First-principles data

DFT-r2SCAN predicts that the (010) surface of VSn2 (space group Fddd) (ending in Sn over V2Sn2) has a surface energy γ of 0.9 J m⁻².

r2SCAN+rVV10 gives a neutral Mg vacancy in MgCdTe2 (space group P-4m2) (Mg-rich) a formation enthalpy of 4.2 eV.